Relaxed structures from a DFT study of interstitial H near the interface of amorphous SiO2 on monolayer MoS2

They can include metastable forms and reference structures, such as a clean host or a free molecule. Learned potentials proposed many of the starting structures, and made any amorphous part.

A periodic cell (H9Mo16O86S32Si41, net moment 1 μB), relaxed in r2SCAN+rVV10:
184
Lattice="12.6898 0 0 0 10.9897 0 0 0 22.2049" pbc="T T T"
S 3.801 0.176 1.344
S 5.401 2.915 1.348
S 3.802 5.654 1.343
S 0.619 0.175 1.365
S 6.985 0.175 1.355
S 10.154 0.171 1.377
S 2.212 2.924 1.353
S 8.576 2.922 1.369
S 11.736 2.926 1.371
S 0.627 5.671 1.374
S 6.997 5.663 1.369
S 10.176 5.662 1.404
S 2.206 8.419 1.373
S 5.401 8.415 1.353
S 8.579 8.416 1.373
S 11.72 8.413 1.395
Mo 0.634 2.003 2.915
Mo 3.805 2.007 2.896
Mo 6.98 2.001 2.912
Mo 10.153 2.005 2.926
Mo 2.222 4.75 2.913
Mo 5.392 4.745 2.9
Mo 8.578 4.746 2.932
Mo 11.745 4.751 2.938
Mo 0.626 7.496 2.933
Mo 3.806 7.487 2.895
Mo 6.987 7.498 2.912
Mo 10.146 7.492 2.946
Mo 8.555 10.246 2.921
Mo 2.217 10.262 2.909
Mo 5.389 10.258 2.9
Mo 11.738 10.25 2.937
S 5.388 8.412 4.438
S 0.645 0.178 4.476
S 3.804 0.187 4.45
S 6.966 0.174 4.468
S 10.135 0.169 4.472
S 2.229 2.918 4.462
S 5.389 2.92 4.456
S 8.562 2.912 4.48
S 11.749 2.92 4.47
S 0.646 5.666 4.488
S 3.814 5.665 4.454
S 6.974 5.663 4.464
S 10.154 5.659 4.498
S 2.233 8.421 4.46
S 8.551 8.416 4.482
S 11.738 8.415 4.496
H 4.904 9.175 6.53
H 10.59 0.901 6.938
O 11.475 1.241 7.095
H 11.731 6.503 7.066
O 4.671 9.801 7.228
O 11.044 3.865 7.703
H 10.288 8.285 7.69
O 9.719 9.07 7.727
O 11.116 6.538 7.808
Si 11.824 2.487 8.041
O 0.761 2.689 7.975
O 7.226 9.784 8.046
Si 5.68 10.051 8.448
Si 10.906 5.167 8.665
Si 8.47 9.013 8.739
O 5.431 0.575 8.966
O 3.206 2.05 8.953
O 8.091 7.495 9.146
Si 1.647 2.244 9.265
O 9.417 5.229 9.295
Si 4.654 1.794 9.648
O 11.474 2.14 9.615
O 5.576 3.104 9.55
O 6.697 5.354 9.558
O 5.387 9.048 9.691
O 1.011 0.822 9.802
O 12.052 5.021 9.806
Si 8.122 6.055 9.829
O 8.785 9.764 10.142
O 1.392 3.36 10.44
Si 5.622 4.481 10.381
O 4.154 5.142 10.38
Si 12.211 0.965 10.453
O 1.701 5.958 10.509
O 11.262 10.647 10.452
Si 0.639 4.761 10.749
O 3.618 7.631 10.972
Si 4.558 8.909 11.046
Si 9.756 10.624 11.06
O 9.189 1.166 11.165
Si 3.159 6.122 11.17
O 4.455 1.604 11.252
O 3.573 10.171 11.292
O 8.202 6.035 11.454
O 12.491 1.366 12.012
O 5.968 4.325 11.974
O 10.644 5.935 12.04
Si 3.812 0.489 12.216
O 9.231 3.606 12.214
O 0.238 4.88 12.341
O 5.608 8.799 12.291
Si 8.695 2.086 12.402
Si 9.229 5.231 12.389
O 7.069 2.077 12.467
O 0.832 9.984 12.603
O 9.774 10.017 12.576
O 2.412 1.072 12.773
O 3.095 5.811 12.778
O 12.644 7.515 12.825
Si 0.881 0.592 12.925
Si 11.972 6.048 12.943
Si 6.16 3.235 13.142
O 4.82 0.033 13.409
Si 0.786 8.682 13.549
Si 5.86 9.783 13.554
O 7.373 10.316 13.621
O 9.172 1.286 13.757
O 4.756 2.745 13.807
O 2.294 8.131 13.828
Si 8.938 10.657 13.817
O 8.947 5.532 13.947
Si 2.831 6.627 14.144
O 7.006 3.792 14.426
O 0.436 0.812 14.464
O 11.5 5.921 14.496
O 5.598 8.975 14.923
O 4.225 6.701 14.982
O 0.136 9.193 14.979
O 1.679 5.953 15.102
Si 9.989 5.958 15.094
O 9.469 10.027 15.201
Si 4.177 2.799 15.321
O 2.905 3.767 15.362
O 9.434 7.4 15.582
Si 0.362 10.68 15.615
O 3.707 1.342 15.834
Si 4.912 7.866 15.861
Si 6.878 3.601 16.029
Si 1.919 4.745 16.159
O 5.302 3.391 16.332
O 10.026 4.901 16.316
Si 9.292 8.843 16.273
O 1.755 10.641 16.431
O 11.903 0.131 16.626
O 7.681 2.282 16.554
O 0.614 3.894 16.655
O 3.758 8.598 16.748
O 7.488 4.856 16.868
O 6.031 7.321 16.916
Si 2.783 0.756 17.015
O 7.916 9.085 17.101
O 10.553 8.88 17.299
Si 8.978 4.843 17.547
O 2.579 5.351 17.529
H 0.125 8.084 17.594
O 9.735 1.046 17.672
O 1.971 1.929 17.765
Si 8.494 2.033 17.946
Si 11.283 0.777 17.957
Si 0.738 2.955 17.999
Si 6.759 8.333 17.979
O 3.698 10.953 18.078
Si 3.959 9.364 18.163
O 12.089 2.122 18.346
O 9.097 3.481 18.404
O 9.34 6.123 18.443
O 0.046 8.406 18.508
O 5.516 9.197 18.599
Si 11.093 9.06 18.787
O 7.615 1.308 19.082
Si 2.213 5.162 19.11
O 2.799 8.736 19.135
O 11.37 10.604 19.127
O 1.134 3.946 19.218
O 7.522 7.743 19.271
H 6.849 1.726 19.481
O 1.462 6.515 19.633
Si 1.411 8.105 19.617
Si 8.954 7.094 19.675
O 10.201 8.191 19.785
O 3.577 4.915 19.918
O 0.691 8.844 20.82
H 3.594 4.961 20.882
O 8.859 6.261 21.021
H 8.095 6.267 21.613
H 1.068 8.845 21.72

A periodic cell (H9Mo16O86S32Si41, charge -1), relaxed in r2SCAN+rVV10:
184
Lattice="12.6898 0 0 0 10.9897 0 0 0 22.2049" pbc="T T T"
S 2.476 2.678 1.484
S 5.651 2.674 1.487
S 8.825 2.67 1.486
S 11.997 2.674 1.481
S 0.896 5.424 1.481
S 4.062 5.42 1.49
S 7.233 5.414 1.496
S 10.411 5.421 1.486
S 2.489 8.156 1.494
S 5.648 8.165 1.491
S 8.824 8.177 1.493
S 11.987 8.159 1.491
S 0.89 10.92 1.495
S 4.061 10.913 1.481
S 7.234 10.916 1.486
S 10.407 10.91 1.483
Mo 0.894 1.762 3.044
Mo 4.062 1.758 3.037
Mo 7.238 1.756 3.045
Mo 10.412 1.754 3.042
Mo 2.478 4.505 3.046
Mo 5.647 4.501 3.05
Mo 8.828 4.499 3.045
Mo 11.998 4.509 3.036
Mo 0.894 7.251 3.043
Mo 7.244 7.251 3.043
Mo 10.405 7.25 3.048
Mo 2.479 9.995 3.042
Mo 5.647 10.004 3.043
Mo 8.819 9.998 3.046
Mo 11.992 9.995 3.042
Mo 4.063 7.246 3.053
S 2.48 2.671 4.601
S 5.648 2.668 4.602
S 8.828 2.667 4.603
S 11.999 2.684 4.584
S 0.888 5.421 4.602
S 4.062 5.414 4.608
S 7.24 5.417 4.601
S 10.41 5.415 4.597
S 2.476 8.169 4.606
S 5.657 8.165 4.592
S 8.82 8.167 4.606
S 11.994 8.164 4.604
S 0.89 10.916 4.6
S 4.058 10.924 4.592
S 7.232 10.917 4.603
S 10.403 10.907 4.589
H 4.986 8.749 6.832
O 11.131 1.34 7.138
H 11.764 6.635 7.18
O 4.675 9.474 7.385
H 10.807 0.51 7.503
O 10.974 3.928 7.702
O 11.018 6.604 7.79
H 10.248 8.311 7.758
O 9.724 9.129 7.819
O 0.632 2.704 7.95
Si 11.692 2.526 8.075
O 7.233 9.861 8.069
Si 5.681 10.078 8.493
O 5.273 0.64 8.685
Si 10.83 5.231 8.662
Si 8.443 9.064 8.804
O 3.097 2.132 8.894
Si 1.545 2.32 9.249
O 8.024 7.542 9.159
O 9.333 5.28 9.26
Si 4.561 1.807 9.529
O 5.505 3.107 9.459
O 6.617 5.388 9.511
O 11.387 2.195 9.65
O 0.93 0.899 9.808
O 11.988 5.119 9.783
Si 8.038 6.085 9.831
O 5.551 9.332 9.918
O 8.76 9.79 10.211
Si 5.528 4.485 10.299
O 4.045 5.109 10.26
O 1.301 3.46 10.395
Si 12.148 1.039 10.506
O 1.647 6.055 10.452
O 11.222 10.7 10.483
O 3.713 7.633 10.64
Si 0.577 4.874 10.737
Si 3.144 6.194 11.043
O 4.416 1.491 11.108
Si 4.524 8.927 11.083
Si 9.727 10.665 11.13
O 9.183 1.213 11.19
O 3.44 10.105 11.321
O 8.12 6.032 11.446
O 5.85 4.329 11.883
O 12.435 1.471 12.039
O 10.568 5.98 12.041
Si 3.735 0.473 12.163
O 9.186 3.648 12.248
O 0.183 5.004 12.318
O 7.014 2.12 12.358
Si 8.634 2.129 12.412
Si 9.161 5.275 12.419
O 5.416 8.693 12.421
O 0.73 10.078 12.571
O 9.734 10.074 12.643
O 2.361 1.133 12.685
O 3.158 6.006 12.653
O 12.511 7.625 12.819
Si 0.833 0.671 12.941
Si 11.891 6.139 12.964
Si 6.079 3.242 13.055
O 4.742 0.031 13.356
Si 0.681 8.783 13.542
O 7.274 10.296 13.531
Si 5.753 9.772 13.596
O 4.714 2.652 13.686
O 2.195 8.221 13.748
O 9.026 1.32 13.78
Si 8.812 10.686 13.853
O 8.865 5.615 13.958
Si 2.765 6.724 14.059
O 6.907 3.859 14.313
O 0.435 0.9 14.474
O 11.398 5.991 14.502
O 1.587 5.932 14.845
O 2.698 3.671 14.887
O 4.115 6.838 14.957
O 5.52 9.078 15.021
O 0.054 9.315 14.952
Si 9.896 6.056 15.124
Si 4.018 2.818 15.157
O 9.264 10.099 15.266
O 9.324 7.495 15.587
Si 0.271 10.777 15.646
O 3.608 1.41 15.832
Si 6.698 3.719 15.922
Si 1.823 4.65 15.853
Si 4.76 7.961 15.923
O 5.104 3.552 16.13
O 0.478 3.848 16.349
O 9.883 5.007 16.35
Si 9.192 8.909 16.358
O 7.468 2.393 16.482
O 1.631 10.769 16.499
O 11.749 0.269 16.554
O 7.316 4.975 16.749
O 3.61 8.707 16.777
O 5.861 7.39 16.985
Si 2.667 0.897 17.053
O 2.657 4.989 17.157
O 7.802 9.102 17.195
O 10.476 8.98 17.313
O 9.623 1.303 17.546
Si 8.766 4.978 17.523
H 1.298 6.715 17.712
O 1.881 2.098 17.772
Si 11.159 0.96 17.889
Si 8.31 2.164 17.863
Si 0.643 3.179 17.853
O 3.596 0.089 18.097
Si 6.585 8.403 18.051
Si 3.755 9.463 18.215
O 12.011 2.288 18.251
O 8.812 3.624 18.401
O 9.069 6.259 18.435
O 5.354 9.317 18.62
H 4.041 5.266 18.744
Si 1.91 5.713 18.658
H 6.649 0.929 18.761
Si 11.072 9.195 18.802
O 0.932 4.343 18.923
O 12.58 8.653 18.884
O 7.395 1.483 19.006
O 11.137 10.814 19.07
O 2.601 8.908 19.182
O 3.432 5.711 19.341
O 7.312 7.826 19.378
Si 8.822 7.278 19.674
Si 1.211 8.245 19.792
O 9.989 8.41 19.755
O 1.305 6.673 20
O 8.854 6.516 21.096
O 0.978 8.982 21.239
H 0.988 9.942 21.223
H 8.117 5.938 21.314

A periodic cell (H9Mo16O86S32Si41, charge +1), relaxed in r2SCAN+rVV10:
184
Lattice="12.6898 0 0 0 10.9897 0 0 0 22.2049" pbc="T T T"
S 0.794 0.37 1.431
S 3.952 0.374 1.426
S 7.122 0.379 1.409
S 10.316 0.373 1.411
S 2.374 3.124 1.421
S 5.541 3.116 1.412
S 8.723 3.115 1.407
S 11.904 3.116 1.413
S 0.802 5.88 1.425
S 3.952 5.87 1.421
S 7.124 5.868 1.411
S 10.321 5.881 1.428
S 5.541 8.621 1.417
S 8.727 8.628 1.409
S 11.895 8.621 1.439
S 2.386 8.62 1.472
Mo 0.792 2.204 2.979
Mo 3.962 2.208 2.975
Mo 7.135 2.208 2.966
Mo 10.309 2.207 2.967
Mo 5.541 4.948 2.966
Mo 8.721 4.947 2.962
Mo 11.907 4.95 2.968
Mo 2.377 4.953 2.983
Mo 0.784 7.699 2.999
Mo 3.974 7.692 2.989
Mo 7.141 7.706 2.958
Mo 10.305 7.714 2.983
Mo 11.894 10.45 2.987
Mo 2.378 10.46 3.001
Mo 5.545 10.453 2.977
Mo 8.713 10.451 2.957
S 3.97 0.388 4.544
S 7.135 0.379 4.528
S 10.282 0.369 4.51
S 2.377 3.119 4.539
S 5.552 3.123 4.529
S 8.723 3.122 4.525
S 11.894 3.126 4.521
S 0.785 5.86 4.545
S 3.97 5.858 4.54
S 7.137 5.868 4.514
S 10.305 5.863 4.52
S 5.571 8.612 4.52
S 8.71 8.625 4.524
S 0.785 0.382 4.551
S 2.383 8.616 4.552
S 11.884 8.621 4.553
H 4.525 8.759 6.944
O 11.389 1.317 7.03
H 10.754 0.647 7.3
O 4.558 9.661 7.274
O 11.051 3.897 7.696
H 10.243 8.227 7.715
O 9.666 9.009 7.688
H 12.077 6.771 7.755
Si 11.802 2.505 8.043
O 0.741 2.701 7.976
O 11.157 6.579 7.963
O 7.167 9.698 7.963
Si 5.64 9.987 8.434
Si 10.891 5.15 8.722
Si 8.411 8.962 8.707
O 5.392 0.543 8.821
O 3.169 2.002 8.927
O 8.056 7.446 9.138
Si 1.615 2.203 9.263
O 9.37 5.187 9.254
O 5.556 3.04 9.486
O 6.659 5.309 9.53
Si 4.633 1.731 9.587
O 11.426 2.095 9.584
O 0.955 0.772 9.74
O 5.439 9.039 9.725
Si 8.083 6.003 9.827
O 12.017 4.928 9.859
O 8.72 9.752 10.081
Si 5.58 4.414 10.328
O 4.104 5.055 10.291
Si 12.166 0.913 10.423
O 11.206 10.602 10.382
O 1.363 3.283 10.467
O 1.657 5.881 10.49
Si 0.614 4.683 10.796
O 3.597 7.554 10.799
Si 4.521 8.827 11.022
Si 9.707 10.579 11.02
O 9.152 1.12 11.133
Si 3.139 6.058 11.096
O 4.473 1.487 11.182
O 3.527 10.082 11.246
O 8.175 5.962 11.447
O 5.903 4.255 11.919
O 12.451 1.298 11.977
O 10.614 5.853 12.047
Si 3.784 0.406 12.161
O 9.195 3.537 12.201
O 5.509 8.662 12.304
O 7.026 2.021 12.437
Si 8.65 2.021 12.383
O 0.218 4.818 12.38
Si 9.197 5.157 12.395
O 0.804 9.922 12.52
O 9.737 9.95 12.523
O 2.384 1.022 12.673
O 3.135 5.784 12.704
O 12.607 7.45 12.777
Si 0.862 0.522 12.877
Si 11.937 5.992 12.962
Si 6.098 3.171 13.095
O 4.773 10.929 13.364
Si 0.758 8.627 13.481
Si 5.813 9.69 13.524
O 7.325 10.227 13.521
O 9.118 1.2 13.726
O 4.701 2.651 13.747
O 2.276 8.082 13.734
Si 8.884 10.57 13.768
O 8.914 5.442 13.954
Si 2.806 6.582 14.071
O 0.461 0.736 14.422
O 6.918 3.765 14.378
O 11.445 5.897 14.51
O 5.602 8.912 14.917
O 0.104 9.135 14.893
O 1.621 5.88 14.956
O 4.176 6.658 14.952
Si 9.935 5.905 15.107
O 9.381 9.934 15.158
Si 4.099 2.715 15.254
O 2.863 3.72 15.273
O 9.309 7.317 15.593
Si 0.305 10.597 15.57
O 3.592 1.268 15.758
Si 4.864 7.816 15.836
Si 6.804 3.512 15.971
Si 1.831 4.686 16.036
O 5.235 3.268 16.285
O 9.974 4.863 16.348
Si 9.257 8.778 16.264
O 7.645 2.187 16.428
O 11.773 0.065 16.486
O 0.536 3.8 16.498
O 1.65 10.584 16.464
O 3.729 8.577 16.705
O 7.415 4.743 16.855
O 5.972 7.26 16.912
Si 2.698 0.708 16.979
O 7.886 9.029 17.129
O 10.52 8.777 17.261
O 2.457 5.303 17.409
Si 8.898 4.707 17.537
O 9.628 0.909 17.635
O 1.918 1.91 17.724
Si 11.201 0.673 17.858
Si 8.393 1.91 17.85
Si 0.633 2.901 17.871
Si 6.691 8.289 17.95
O 3.665 10.932 18.026
Si 3.887 9.332 18.13
O 11.992 2.046 18.201
O 9.021 3.33 18.363
O 9.219 5.914 18.57
O 0.029 8.302 18.633
O 5.475 9.185 18.568
H 6.687 0.739 18.75
Si 11.237 8.938 18.69
O 7.365 1.38 18.978
Si 2.12 5.091 18.996
O 11.349 10.524 19.026
O 0.97 3.928 19.081
O 2.763 8.708 19.106
O 7.461 7.675 19.268
Si 8.948 7.137 19.539
H 3.923 3.906 19.585
Si 1.348 8.043 19.569
O 1.562 6.447 19.651
O 10.198 8.13 19.711
O 3.45 4.705 19.832
O 0.896 8.683 20.977
O 8.796 6.462 21.123
H 7.946 6.318 21.616
H 1.558 8.765 21.676
H 9.55 6.308 21.774

A periodic cell (H9Mo16O86S32Si41, net moment 1 μB), relaxed in r2SCAN+rVV10:
184
Lattice="12.6898 0 0 0 10.9897 0 0 0 22.2049" pbc="T T T"
S 0.743 0.535 1.337
S 3.903 0.542 1.323
S 7.077 0.545 1.31
S 10.27 0.539 1.326
S 2.324 3.29 1.328
S 5.494 3.28 1.313
S 8.68 3.281 1.317
S 11.86 3.28 1.325
S 0.753 6.042 1.342
S 3.901 6.031 1.325
S 7.077 6.031 1.329
S 5.496 8.783 1.323
S 8.685 8.79 1.315
S 10.286 6.044 1.367
S 2.335 8.784 1.381
S 11.848 8.788 1.352
Mo 0.746 2.367 2.885
Mo 3.914 2.374 2.874
Mo 7.084 2.372 2.867
Mo 10.265 2.375 2.876
Mo 2.331 5.115 2.89
Mo 5.486 5.106 2.868
Mo 8.673 5.104 2.877
Mo 11.869 5.1 2.888
Mo 0.734 7.866 2.909
Mo 3.921 7.853 2.888
Mo 7.1 7.876 2.865
Mo 10.258 7.891 2.897
Mo 2.33 10.626 2.898
Mo 5.495 10.622 2.87
Mo 8.659 10.613 2.861
Mo 11.849 10.614 2.896
S 0.747 0.544 4.45
S 7.081 0.544 4.423
S 10.232 0.535 4.411
S 3.921 0.554 4.435
S 2.334 3.281 4.439
S 5.503 3.285 4.426
S 8.672 3.281 4.429
S 11.852 3.279 4.436
S 3.922 6.023 4.441
S 7.084 6.033 4.414
S 10.262 6.03 4.429
S 2.338 8.784 4.45
S 5.518 8.778 4.403
S 8.662 8.794 4.431
S 0.745 6.025 4.455
S 11.84 8.79 4.463
H 4.85 9.275 6.446
H 10.642 0.919 6.89
O 11.532 1.251 7.036
O 4.632 9.877 7.17
H 11.939 6.538 7.392
O 11.066 3.822 7.741
H 10.242 8.136 7.736
O 9.65 8.906 7.706
O 0.793 2.647 8.028
O 11.158 6.49 7.954
O 7.17 9.642 8.021
Si 11.856 2.445 8.06
Si 5.633 9.966 8.421
Si 8.417 8.896 8.739
Si 10.912 5.085 8.752
O 5.458 0.462 9.037
O 3.21 1.923 9.006
O 8.047 7.395 9.21
Si 1.652 2.136 9.314
O 9.407 5.148 9.331
O 11.467 2.031 9.604
O 5.566 2.997 9.575
O 6.695 5.236 9.598
O 5.253 8.886 9.569
Si 4.661 1.679 9.7
O 0.991 0.704 9.784
O 12.035 4.866 9.896
Si 8.106 5.952 9.886
O 8.74 9.695 10.109
Si 12.193 0.844 10.441
Si 5.602 4.373 10.407
O 4.146 5.056 10.37
O 11.228 10.537 10.409
O 1.389 3.216 10.519
O 1.674 5.814 10.546
Si 0.629 4.615 10.833
O 3.551 7.53 10.984
Si 4.509 8.797 10.979
Si 9.729 10.524 11.038
O 9.167 1.064 11.162
Si 3.139 6.008 11.183
O 3.56 10.081 11.241
O 4.471 1.496 11.303
O 8.189 5.917 11.509
O 12.47 1.217 12.004
O 5.917 4.205 12.002
O 10.629 5.797 12.095
Si 3.797 0.357 12.224
O 9.212 3.482 12.229
O 5.627 8.706 12.163
Si 8.672 1.965 12.414
O 0.225 4.741 12.42
Si 9.213 5.099 12.44
O 7.047 1.965 12.488
O 9.767 9.897 12.544
O 0.831 9.84 12.575
O 2.393 0.942 12.755
O 3.107 5.679 12.783
O 12.628 7.375 12.833
Si 0.866 0.444 12.92
Si 11.953 5.919 13.006
Si 6.116 3.104 13.162
O 4.781 10.833 13.415
Si 0.774 8.55 13.542
Si 5.867 9.623 13.478
O 7.36 10.206 13.547
O 9.161 1.151 13.754
O 4.723 2.581 13.827
O 2.282 7.994 13.818
Si 8.924 10.521 13.791
O 8.931 5.363 14.002
Si 2.799 6.487 14.147
O 6.942 3.684 14.448
O 0.441 0.664 14.459
O 11.461 5.819 14.555
O 5.679 8.725 14.8
O 0.105 9.066 14.945
O 1.62 5.8 15.049
O 4.178 6.55 15.013
Si 9.952 5.834 15.153
O 9.421 9.87 15.172
Si 4.12 2.648 15.334
O 2.886 3.658 15.365
O 9.33 7.253 15.623
Si 0.301 10.534 15.615
O 3.602 1.202 15.827
Si 4.916 7.739 15.812
Si 6.83 3.43 16.041
Si 1.845 4.611 16.132
Si 9.273 8.72 16.283
O 5.262 3.189 16.36
O 9.992 4.794 16.394
O 11.775 0.009 16.532
O 7.671 2.105 16.496
O 1.65 10.525 16.504
O 0.548 3.72 16.581
O 3.817 8.598 16.636
O 7.44 4.664 16.918
O 6.003 7.197 16.912
Si 2.7 0.637 17.04
O 7.886 8.99 17.113
O 10.519 8.724 17.294
O 2.459 5.225 17.508
Si 8.928 4.636 17.593
O 9.637 0.815 17.717
O 1.923 1.831 17.799
Si 11.214 0.588 17.922
Si 8.417 1.837 17.923
Si 0.638 2.82 17.953
Si 6.719 8.227 17.954
Si 3.919 9.255 18.114
O 3.66 10.853 18.085
O 11.997 1.965 18.27
O 9.064 3.255 18.41
O 9.248 5.843 18.614
O 0.045 8.198 18.595
O 5.498 9.114 18.574
Si 11.26 8.847 18.716
H 6.738 0.656 18.874
O 2.792 8.546 19.02
O 7.385 1.341 19.059
Si 2.112 5.012 19.098
O 11.392 10.429 19.07
O 0.971 3.839 19.168
O 7.5 7.623 19.259
Si 1.361 7.969 19.55
Si 8.968 7.062 19.592
O 1.54 6.376 19.721
O 10.232 8.047 19.74
H 3.778 3.741 19.909
O 3.432 4.635 19.947
O 0.917 8.724 20.893
O 8.783 6.408 21.149
H 1.528 8.791 21.644
H 7.925 6.319 21.671
H 9.543 6.292 21.847

A periodic cell (H9Mo16O86S32Si41, net moment 1 μB), relaxed in r2SCAN+rVV10:
184
Lattice="12.6898 0 0 0 10.9897 0 0 0 22.2049" pbc="T T T"
S 0.853 -0.001 1.543
S 4.022 0.001 1.538
S 5.615 2.748 1.536
S 8.788 2.741 1.533
S 11.96 2.747 1.531
S 2.439 2.754 1.536
S 0.859 5.501 1.539
S 4.026 5.493 1.543
S 7.198 5.487 1.54
S 10.376 5.494 1.536
S 5.613 8.241 1.542
S 8.79 8.248 1.539
S 11.951 8.236 1.549
S 7.195 10.988 1.536
S 10.373 10.982 1.533
S 2.45 8.24 1.575
Mo 0.857 1.833 3.093
Mo 4.027 1.835 3.089
Mo 7.202 1.83 3.092
Mo 10.374 1.827 3.089
Mo 2.441 4.58 3.101
Mo 5.612 4.575 3.097
Mo 8.791 4.571 3.09
Mo 11.96 4.581 3.088
Mo 0.85 7.324 3.107
Mo 4.034 7.317 3.105
Mo 7.208 7.324 3.089
Mo 10.367 7.323 3.098
Mo 2.441 10.084 3.107
Mo 5.61 10.078 3.096
Mo 8.781 10.07 3.092
Mo 11.957 10.071 3.098
S 4.027 0.016 4.65
S 11.96 2.756 4.631
S 7.206 5.49 4.647
S 10.37 5.487 4.646
S 5.627 8.236 4.641
S 10.361 10.981 4.637
S 0.849 0.007 4.66
S 7.197 0.002 4.652
S 2.442 2.745 4.653
S 5.615 2.744 4.652
S 8.791 2.741 4.651
S 0.849 5.491 4.66
S 4.03 5.487 4.66
S 2.443 8.244 4.661
S 8.781 8.239 4.653
S 11.951 8.24 4.661
H 4.861 8.758 6.873
O 11.117 1.374 7.147
H 11.814 6.723 7.245
O 4.607 9.535 7.382
H 10.788 0.55 7.522
O 10.974 3.974 7.679
H 10.235 8.367 7.715
O 11.023 6.658 7.79
O 9.704 9.18 7.769
O 0.627 2.738 7.928
O 7.195 9.874 8.016
Si 11.686 2.573 8.061
Si 5.654 10.101 8.472
Si 10.83 5.274 8.644
O 5.276 0.664 8.701
Si 8.419 9.098 8.749
O 3.096 2.154 8.869
O 8.021 7.572 9.107
Si 1.544 2.344 9.22
O 9.333 5.315 9.242
O 5.508 3.142 9.444
Si 4.559 1.846 9.516
O 6.614 5.424 9.486
O 11.388 2.262 9.644
O 0.918 0.929 9.784
O 11.993 5.151 9.76
Si 8.035 6.126 9.795
O 5.541 9.322 9.883
O 8.727 9.83 10.155
Si 5.535 4.52 10.28
O 4.048 5.138 10.258
O 1.31 3.481 10.372
O 1.646 6.078 10.447
O 11.187 10.761 10.428
Si 12.135 1.082 10.476
Si 0.579 4.888 10.71
O 3.7 7.657 10.696
Si 3.137 6.205 11.046
O 4.404 1.559 11.104
Si 4.532 8.958 11.072
Si 9.691 10.71 11.069
O 9.11 1.243 11.151
O 3.461 10.15 11.305
O 8.114 6.089 11.414
O 5.867 4.375 11.869
O 12.427 1.486 12.02
O 10.559 5.99 12.001
Si 3.742 0.519 12.144
O 9.139 3.677 12.2
O 0.18 5.001 12.294
O 6.976 2.149 12.421
Si 8.6 2.158 12.39
Si 9.142 5.302 12.373
O 5.441 8.753 12.404
O 0.732 10.089 12.522
O 9.731 10.106 12.579
O 2.359 1.156 12.675
O 3.127 5.976 12.661
O 12.527 7.619 12.763
Si 0.832 0.681 12.901
Si 11.884 6.143 12.913
Si 6.054 3.312 13.065
O 4.768 0.105 13.335
Si 0.691 8.784 13.473
O 7.298 10.345 13.538
Si 5.774 9.838 13.568
O 9.058 1.353 13.743
O 4.651 2.797 13.703
O 2.214 8.244 13.695
Si 8.848 10.719 13.81
O 8.863 5.622 13.922
Si 2.776 6.756 14.035
O 6.868 3.926 14.336
O 0.444 0.888 14.446
O 11.404 5.998 14.459
O 1.588 6.03 14.897
O 4.133 6.853 14.929
O 0.058 9.287 14.895
O 5.526 9.13 14.988
Si 9.9 6.055 15.079
Si 4.049 2.868 15.212
O 2.801 3.859 15.203
O 9.346 10.106 15.201
O 9.331 7.491 15.553
Si 0.273 10.743 15.59
O 3.557 1.42 15.728
Si 6.75 3.699 15.938
Si 4.807 7.983 15.869
Si 1.789 4.836 15.982
O 5.174 3.454 16.233
O 9.905 5 16.304
Si 9.243 8.921 16.291
O 7.579 2.376 16.407
O 11.756 0.231 16.507
O 0.499 3.95 16.456
O 1.633 10.718 16.457
O 3.652 8.701 16.749
O 7.351 4.94 16.801
O 5.919 7.412 16.921
Si 2.671 0.86 16.959
H 12.221 6.5 17.148
O 7.856 9.149 17.124
O 2.442 5.45 17.34
O 10.521 8.95 17.261
Si 8.83 4.932 17.514
O 9.594 1.148 17.569
O 1.878 2.065 17.684
Si 8.345 2.121 17.827
Si 0.601 3.066 17.84
Si 11.147 0.86 17.856
O 3.646 0.111 18.004
Si 6.665 8.421 17.975
Si 3.852 9.499 18.149
O 11.961 2.224 18.194
O 8.928 3.551 18.349
O 9.152 6.18 18.461
O 5.442 9.352 18.553
O 12.666 8.578 18.743
Si 11.139 9.126 18.743
H 6.769 0.808 18.769
Si 2.095 5.278 18.932
O 7.337 1.56 18.958
O 0.961 4.102 19.033
O 11.225 10.732 19.04
O 2.719 8.928 19.149
O 7.397 7.827 19.289
H 3.936 4.146 19.52
O 1.522 6.637 19.554
Si 1.313 8.235 19.612
Si 8.881 7.243 19.653
O 10.096 8.33 19.713
O 3.431 4.922 19.773
O 8.856 6.554 21.107
O 0.946 8.762 21.09
H 8.081 6.056 21.382
H 1.62 8.683 21.777
